When a 2D form of monoclinic ordered PtS$_{1.5}$Se$_{0.5}$ (space group P2/m, #10) (layer count 1) is calculated with DFT-r2SCAN, the E$_{vac}$ − E$_{VBM}$ is 6.36 eV.
We ran DFT-HSE06 on cubic SnHgCa$_2$(110) (space group Fm-3m, #225) (slab thickness = 16.0 Å) and found that its E$_{vac}$ − E$_{VBM}$ is 3.31 eV.
When hexagonal ZnKP(11-20) (space group P-6m2, #187) (slab thickness = 12.1 Å) is calculated with DFT-PBEsol, the E$_{vac}$ − E$_{VBM}$ is 3.72 eV.
We ran r2SCAN+rVV10 on trigonal MnYCsBr$_6$(11-20) (space group P312, #149) (slab thickness = 14.0 Å) and found that its E$_{vac}$ − E$_{VBM}$ is 6.62 eV.
When monoclinic MoYN$_3$(010) (space group P2$_1$/m, #11) (slab thickness = 3.6 Å) is calculated with DFT-r2SCAN, the E$_{vac}$ − E$_{VBM}$ is 4.47 eV.
When orthorhombic AlIn$_4$PSb$_4$(100) (space group Imm2, #44) (slab thickness = 8.9 Å) is calculated with WC, the E$_{vac}$ − E$_{VBM}$ is 4.66 eV.
When the (100) surface of Cd5STe4 (space group I-4m2) (6.8 Å film) is calculated with HSE12s, the E$_{vac}$ − E$_{VBM}$ is 5.73 eV.
When a 2D form of monoclinic GeSiS$_3$ (space group P2$_1$/c, #14) (2 monolayers) is calculated with HISS, the E$_{vac}$ − E$_{VBM}$ is 6.66 eV.